Relaxed structures from a DFT study of Mg on W's site at the ⟨100⟩ edge dislocation in W (Im-3m)

They can include metastable forms and reference structures, such as a clean host or a free molecule. Learned potentials proposed many of the starting structures, and made any amorphous part.

The defect in the dipole's cell (MgW587), relaxed in PBEsol with the first 380 atoms held:
588
Lattice="33.445 0 0 0.0809 31.2054 2.2307 0 0 8.9226" pbc="T T T"
W 2.45 0.112 2.232
W 5.795 0.27 2.232
W 12.425 0.322 2.232
W 9.115 0.389 2.233
W 30.802 2.045 2.232
W 0.664 2.185 2.232
W 3.999 2.333 2.232
W 14.274 2.309 2.232
W 7.396 2.539 2.232
W 10.779 2.627 2.232
W 25.859 4.076 2.231
W 19.402 4.161 2.232
W 29.096 4.163 2.231
W 16.137 4.323 2.232
W 32.348 4.284 2.231
W 2.171 4.414 2.232
W 12.809 4.541 2.233
W 5.481 4.56 2.232
W 8.957 4.834 2.232
W 21.084 6.326 2.231
W 24.266 6.288 2.231
W 27.449 6.329 2.231
W 17.896 6.437 2.232
W 30.641 6.422 2.231
W 0.392 6.541 2.232
W 14.69 6.59 2.232
W 3.595 6.667 2.232
W 11.393 6.681 2.233
W 6.807 6.814 2.232
W 22.718 8.534 2.231
W 25.854 8.534 2.232
W 19.59 8.608 2.232
W 28.993 8.598 2.231
W 16.487 8.743 2.232
W 32.126 8.707 2.232
W 1.792 8.837 2.232
W 13.454 8.913 2.232
W 4.85 8.987 2.232
W 7.802 9.185 2.233
W 10.563 9.183 2.232
W 21.205 10.814 2.231
W 24.3 10.77 2.231
W 27.401 10.803 2.231
W 18.135 10.932 2.232
W 30.495 10.9 2.231
W 0.12 11.032 2.232
W 15.109 11.109 2.232
W 3.159 11.185 2.232
W 12.132 11.34 2.232
W 6.156 11.366 2.233
W 9.147 11.52 2.232
W 22.769 13.034 2.231
W 25.846 13.027 2.231
W 19.71 13.134 2.232
W 28.918 13.105 2.231
W 31.969 13.237 2.232
W 16.683 13.304 2.232
W 1.557 13.392 2.232
W 13.679 13.516 2.232
W 4.576 13.559 2.232
W 7.603 13.698 2.233
W 10.657 13.694 2.232
W 30.408 15.446 2.232
W 33.437 15.603 2.232
W 15.21 15.702 2.232
W 3.022 15.76 2.233
W 6.063 15.893 2.233
W 9.124 15.944 2.233
W 12.184 15.875 2.233
W 31.872 17.814 2.232
W 1.46 17.969 2.232
W 4.512 18.101 2.233
W 7.584 18.179 2.233
W 10.661 18.172 2.233
W 33.31 20.174 2.232
W 2.935 20.306 2.233
W 6.028 20.403 2.233
W 9.13 20.437 2.233
W 1.303 22.499 2.233
W 4.436 22.608 2.233
W 7.576 22.673 2.232
W 10.712 22.672 2.233
W 2.789 24.784 2.233
W 5.981 24.877 2.233
W 9.164 24.918 2.233
W 1.082 26.922 2.233
W 4.334 27.044 2.233
W 7.571 27.131 2.233
W 10.794 27.138 2.233
W 32.765 29.021 2.232
W 2.628 29.161 2.232
W 5.926 29.295 2.233
W 12.462 29.318 2.232
W 9.198 29.371 2.233
W 0.782 0.036 4.463
W 4.119 0.189 4.463
W 7.46 0.346 4.463
W 10.766 0.388 4.463
W 29.15 1.976 4.462
W 32.454 2.115 4.462
W 15.971 2.182 4.463
W 2.324 2.257 4.463
W 5.684 2.424 4.463
W 12.457 2.529 4.462
W 9.075 2.605 4.463
W 21.022 4.102 4.462
W 24.245 4.059 4.462
W 27.475 4.113 4.462
W 17.77 4.238 4.462
W 30.719 4.221 4.462
W 0.532 4.348 4.462
W 14.488 4.428 4.463
W 3.808 4.481 4.462
W 7.179 4.674 4.463
W 10.594 4.912 4.462
W 22.674 6.297 4.462
W 25.855 6.3 4.462
W 19.489 6.374 4.462
W 29.042 6.37 4.462
W 16.29 6.512 4.463
W 32.237 6.48 4.462
W 1.988 6.603 4.462
W 5.187 6.731 4.463
W 13.061 6.655 4.463
W 8.479 6.904 4.462
W 24.284 8.525 4.462
W 21.151 8.563 4.462
W 27.423 8.559 4.462
W 30.56 8.65 4.462
W 18.032 8.67 4.462
W 0.24 8.77 4.463
W 14.951 8.826 4.463
W 3.329 8.908 4.463
W 11.968 9.009 4.462
W 6.335 9.067 4.464
W 9.197 9.36 4.463
W 22.75 10.782 4.462
W 25.85 10.777 4.462
W 28.95 10.845 4.462
W 19.666 10.865 4.462
W 16.614 11.014 4.463
W 32.033 10.962 4.462
W 1.644 11.107 4.463
W 13.614 11.212 4.463
W 4.661 11.273 4.463
W 7.637 11.475 4.463
W 10.658 11.481 4.463
W 24.307 13.019 4.462
W 21.236 13.073 4.462
W 27.384 13.057 4.462
W 18.192 13.211 4.462
W 30.446 13.166 4.462
W 0.043 13.313 4.463
W 15.179 13.408 4.463
W 3.068 13.475 4.463
W 6.085 13.639 4.463
W 12.176 13.619 4.463
W 9.13 13.722 4.463
W 28.889 15.375 4.462
W 31.923 15.524 4.463
W 1.507 15.683 4.463
W 4.54 15.831 4.463
W 13.7 15.797 4.463
W 7.59 15.933 4.464
W 10.656 15.926 4.463
W 33.387 17.894 4.463
W 2.984 18.04 4.463
W 12.194 18.133 4.463
W 6.046 18.15 4.464
W 9.123 18.187 4.464
W 1.396 20.244 4.463
W 4.48 20.361 4.463
W 7.579 20.429 4.463
W 10.68 20.424 4.464
W 33.19 22.437 4.463
W 2.869 22.557 4.463
W 6.007 22.647 4.463
W 9.146 22.681 4.463
W 1.193 24.726 4.463
W 4.387 24.836 4.464
W 7.574 24.906 4.463
W 10.756 24.91 4.463
W 2.711 26.986 4.463
W 5.955 27.093 4.463
W 9.185 27.148 4.463
W 0.975 29.091 4.463
W 4.28 29.231 4.463
W 7.566 29.345 4.463
W 10.829 29.363 4.463
W 32.647 31.17 4.463
W 2.45 0.112 6.693
W 5.795 0.27 6.694
W 12.425 0.322 6.694
W 9.115 0.389 6.694
W 30.802 2.045 6.693
W 0.664 2.185 6.693
W 3.999 2.333 6.693
W 14.274 2.309 6.694
W 7.396 2.539 6.694
W 10.779 2.627 6.694
W 25.859 4.076 6.693
W 19.402 4.161 6.693
W 29.096 4.163 6.693
W 16.137 4.323 6.693
W 32.348 4.284 6.693
W 2.171 4.414 6.693
W 12.809 4.541 6.694
W 5.481 4.56 6.694
W 8.957 4.834 6.694
W 21.084 6.326 6.693
W 24.266 6.288 6.693
W 27.449 6.329 6.693
W 17.896 6.437 6.693
W 30.641 6.422 6.693
W 0.392 6.541 6.693
W 14.69 6.59 6.693
W 3.595 6.667 6.693
W 11.393 6.681 6.694
W 6.807 6.814 6.693
W 22.718 8.534 6.693
W 25.854 8.534 6.693
W 19.59 8.608 6.693
W 28.993 8.598 6.693
W 16.487 8.743 6.693
W 32.126 8.707 6.693
W 1.792 8.837 6.693
W 13.454 8.913 6.693
W 4.85 8.987 6.694
W 7.802 9.185 6.694
W 10.563 9.183 6.694
W 21.205 10.814 6.693
W 24.3 10.77 6.692
W 27.401 10.803 6.693
W 18.135 10.932 6.693
W 30.495 10.9 6.693
W 0.12 11.032 6.693
W 15.109 11.109 6.693
W 3.159 11.185 6.693
W 12.132 11.34 6.693
W 6.156 11.366 6.694
W 9.147 11.52 6.694
W 22.769 13.034 6.693
W 25.846 13.027 6.693
W 19.71 13.134 6.693
W 28.918 13.105 6.693
W 31.969 13.237 6.693
W 16.683 13.304 6.693
W 1.557 13.392 6.693
W 13.679 13.516 6.694
W 4.576 13.559 6.694
W 7.603 13.698 6.694
W 10.657 13.694 6.694
W 30.408 15.446 6.693
W 33.437 15.603 6.694
W 15.21 15.702 6.693
W 3.022 15.76 6.694
W 6.063 15.893 6.694
W 9.124 15.944 6.694
W 12.184 15.875 6.694
W 31.872 17.814 6.693
W 1.46 17.969 6.694
W 4.512 18.101 6.694
W 7.584 18.179 6.694
W 10.661 18.172 6.694
W 33.31 20.174 6.694
W 2.935 20.306 6.694
W 6.028 20.403 6.694
W 9.13 20.437 6.694
W 1.303 22.499 6.694
W 4.436 22.608 6.694
W 7.576 22.673 6.694
W 10.712 22.672 6.694
W 2.789 24.784 6.694
W 5.981 24.877 6.694
W 9.164 24.918 6.694
W 1.082 26.922 6.694
W 4.334 27.044 6.694
W 7.571 27.131 6.694
W 10.794 27.138 6.694
W 32.765 29.021 6.693
W 2.628 29.161 6.694
W 5.926 29.295 6.694
W 12.462 29.318 6.694
W 9.198 29.371 6.694
W 0.782 0.036 8.924
W 4.119 0.189 8.924
W 7.46 0.346 8.925
W 10.766 0.388 8.925
W 29.15 1.976 8.924
W 32.454 2.115 8.924
W 15.971 2.182 8.924
W 2.324 2.257 8.924
W 5.684 2.424 8.925
W 12.457 2.529 8.924
W 9.075 2.605 8.925
W 21.022 4.102 8.924
W 24.245 4.059 8.924
W 27.475 4.113 8.924
W 17.77 4.238 8.924
W 30.719 4.221 8.924
W 0.532 4.348 8.924
W 14.488 4.428 8.925
W 3.808 4.481 8.924
W 7.179 4.674 8.924
W 10.594 4.912 8.924
W 22.674 6.297 8.924
W 25.855 6.3 8.924
W 19.489 6.374 8.924
W 29.042 6.37 8.923
W 16.29 6.512 8.924
W 32.237 6.48 8.924
W 1.988 6.603 8.924
W 5.187 6.731 8.925
W 13.061 6.655 8.925
W 8.479 6.904 8.924
W 24.284 8.525 8.924
W 21.151 8.563 8.924
W 27.423 8.559 8.924
W 30.56 8.65 8.924
W 18.032 8.67 8.924
W 0.24 8.77 8.924
W 14.951 8.826 8.924
W 3.329 8.908 8.924
W 11.968 9.009 8.924
W 6.335 9.067 8.925
W 9.196 9.36 8.925
W 22.75 10.782 8.924
W 25.85 10.777 8.924
W 28.95 10.845 8.924
W 19.666 10.865 8.924
W 16.614 11.014 8.925
W 32.033 10.962 8.924
W 1.644 11.107 8.925
W 13.614 11.212 8.924
W 4.661 11.273 8.925
W 7.637 11.475 8.925
W 10.658 11.481 8.925
W 24.307 13.019 8.924
W 21.236 13.073 8.924
W 27.384 13.057 8.924
W 18.192 13.211 8.924
W 30.446 13.166 8.924
W 0.043 13.313 8.925
W 15.179 13.408 8.924
W 3.068 13.475 8.924
W 6.085 13.639 8.925
W 12.176 13.619 8.925
W 9.13 13.722 8.925
W 28.889 15.375 8.924
W 31.923 15.524 8.924
W 1.507 15.683 8.924
W 4.54 15.831 8.924
W 13.7 15.797 8.924
W 7.59 15.933 8.924
W 10.656 15.926 8.924
W 33.387 17.894 8.923
W 2.984 18.04 8.924
W 12.194 18.133 8.924
W 6.046 18.15 8.924
W 9.123 18.187 8.924
W 1.396 20.244 8.924
W 4.48 20.361 8.924
W 7.579 20.429 8.924
W 10.68 20.424 8.924
W 33.19 22.437 8.924
W 2.869 22.557 8.924
W 6.007 22.647 8.924
W 9.146 22.681 8.924
W 1.193 24.726 8.924
W 4.387 24.836 8.924
W 7.574 24.906 8.924
W 10.756 24.91 8.924
W 2.711 26.986 8.924
W 5.955 27.093 8.924
W 9.185 27.148 8.924
W 0.975 29.091 8.924
W 4.28 29.231 8.924
W 7.566 29.345 8.924
W 10.829 29.363 8.924
W 32.647 31.17 8.924
W 15.828 0.059 2.232
W 24.235 1.843 2.23
W 20.966 1.899 2.231
W 27.507 1.913 2.233
W 17.655 2.069 2.232
W 22.637 4.073 2.231
W 21.244 15.32 2.231
W 24.309 15.256 2.231
W 27.369 15.314 2.231
W 18.216 15.496 2.232
W 22.775 17.493 2.231
W 25.832 17.505 2.231
W 19.739 17.663 2.231
W 28.853 17.653 2.232
W 16.743 17.9 2.232
W 13.718 18.074 2.232
W 24.292 19.666 2.231
W 21.275 19.793 2.231
W 27.266 19.853 2.231
W 30.267 20.026 2.232
W 18.321 20.096 2.231
W 15.294 20.275 2.232
W 12.224 20.395 2.232
W 22.824 21.791 2.231
W 25.599 22.061 2.231
W 28.566 22.226 2.232
W 19.99 22.292 2.232
W 31.632 22.372 2.232
W 16.944 22.46 2.231
W 13.842 22.602 2.232
Mg 22.453 24.418 2.232
W 26.598 24.421 2.232
W 29.825 24.545 2.232
W 18.758 24.613 2.231
W 33.035 24.666 2.232
W 15.547 24.772 2.232
W 12.35 24.882 2.232
W 24.483 26.45 2.232
W 20.721 26.608 2.232
W 27.948 26.656 2.232
W 31.257 26.794 2.232
W 17.322 26.878 2.232
W 14.037 27.046 2.232
W 22.642 28.63 2.231
W 26.024 28.681 2.232
W 19.211 28.872 2.232
W 29.431 28.877 2.232
W 15.788 29.134 2.232
W 24.312 30.828 2.232
W 21 30.907 2.231
W 27.638 30.941 2.231
W 17.618 31.135 2.232
W 30.98 31.096 2.232
W 24.211 21.876 4.448
W 22.65 26.416 4.44
W 14.106 0.201 4.463
W 22.603 1.857 4.462
W 25.867 1.863 4.462
W 19.314 1.975 4.462
W 22.775 15.275 4.462
W 25.842 15.271 4.463
W 19.727 15.4 4.463
W 16.713 15.601 4.462
W 24.304 17.478 4.462
W 21.251 17.568 4.463
W 27.344 17.572 4.462
W 30.36 17.735 4.462
W 18.245 17.79 4.462
W 15.236 17.996 4.463
W 22.774 19.695 4.477
W 25.786 19.746 4.461
W 28.764 19.941 4.463
W 19.81 19.973 4.467
W 31.783 20.103 4.462
W 16.812 20.19 4.462
W 13.763 20.344 4.462
W 21.443 22.164 4.47
W 27.079 22.151 4.459
W 30.092 22.303 4.462
W 18.474 22.373 4.46
W 15.399 22.54 4.462
W 12.279 22.646 4.463
W 24.94 24.358 4.507
W 20.36 24.536 4.473
W 28.231 24.482 4.459
W 31.437 24.605 4.463
W 17.146 24.695 4.461
W 13.944 24.836 4.464
W 26.257 26.555 4.476
W 29.619 26.73 4.462
W 18.987 26.769 4.466
W 32.897 26.858 4.462
W 15.675 26.969 4.462
W 12.413 27.105 4.463
W 24.326 28.614 4.474
W 20.948 28.727 4.461
W 27.744 28.79 4.463
W 17.484 29.016 4.462
W 31.106 28.951 4.462
W 14.119 29.236 4.462
W 22.66 30.849 4.462
W 25.968 30.864 4.463
W 19.323 31.011 4.459
W 29.31 31.019 4.463
W 15.828 0.059 6.693
W 24.235 1.843 6.694
W 20.966 1.9 6.694
W 27.507 1.914 6.691
W 17.655 2.069 6.693
W 22.637 4.073 6.693
W 21.246 15.324 6.693
W 24.308 15.26 6.692
W 27.368 15.315 6.693
W 18.218 15.499 6.693
W 22.774 17.498 6.693
W 25.828 17.513 6.692
W 19.746 17.678 6.693
W 28.853 17.652 6.693
W 16.743 17.898 6.693
W 13.719 18.073 6.693
W 24.286 19.686 6.693
W 21.29 19.843 6.693
W 27.271 19.848 6.693
W 30.268 20.026 6.693
W 18.313 20.088 6.693
W 15.292 20.276 6.693
W 12.224 20.394 6.694
W 22.864 21.972 6.692
W 25.613 22.036 6.693
W 28.568 22.227 6.693
W 19.978 22.267 6.692
W 31.633 22.371 6.694
W 16.947 22.464 6.693
W 13.843 22.6 6.693
W 22.045 24.437 6.69
W 26.608 24.412 6.693
W 29.829 24.542 6.694
W 18.769 24.606 6.693
W 33.035 24.666 6.694
W 15.548 24.772 6.693
W 12.351 24.882 6.694
W 24.266 26.357 6.693
W 20.712 26.654 6.692
W 27.956 26.653 6.693
W 31.258 26.793 6.693
W 17.328 26.876 6.693
W 14.039 27.047 6.693
W 22.63 28.635 6.693
W 26.003 28.656 6.693
W 19.192 28.892 6.693
W 29.433 28.877 6.693
W 15.788 29.132 6.693
W 24.314 30.833 6.692
W 20.996 30.914 6.693
W 27.63 30.933 6.693
W 17.615 31.139 6.693
W 30.98 31.096 6.693
W 14.107 0.201 8.924
W 22.603 1.856 8.924
W 25.868 1.865 8.923
W 19.314 1.975 8.924
W 22.775 15.275 8.923
W 25.842 15.272 8.922
W 19.727 15.4 8.922
W 16.712 15.601 8.923
W 24.304 17.478 8.923
W 21.251 17.568 8.922
W 27.344 17.572 8.923
W 30.36 17.735 8.924
W 18.245 17.79 8.924
W 15.236 17.996 8.923
W 22.774 19.695 8.908
W 25.786 19.745 8.924
W 28.764 19.941 8.923
W 19.81 19.973 8.919
W 31.783 20.102 8.924
W 16.812 20.189 8.923
W 13.763 20.344 8.924
W 24.211 21.876 8.937
W 21.443 22.163 8.916
W 27.079 22.151 8.927
W 30.092 22.303 8.925
W 18.474 22.373 8.925
W 15.398 22.539 8.925
W 12.279 22.646 8.924
W 24.943 24.357 8.883
W 20.362 24.536 8.911
W 28.231 24.483 8.927
W 31.437 24.604 8.924
W 17.146 24.695 8.926
W 13.944 24.836 8.922
W 22.653 26.414 8.947
W 26.256 26.555 8.909
W 29.619 26.73 8.924
W 18.988 26.769 8.92
W 32.897 26.858 8.924
W 15.675 26.968 8.924
W 12.413 27.105 8.924
W 24.325 28.615 8.911
W 20.949 28.726 8.926
W 27.744 28.79 8.923
W 17.485 29.016 8.924
W 31.106 28.951 8.924
W 14.119 29.236 8.925
W 22.66 30.85 8.923
W 25.968 30.863 8.922
W 19.323 31.011 8.926
W 29.31 31.019 8.923
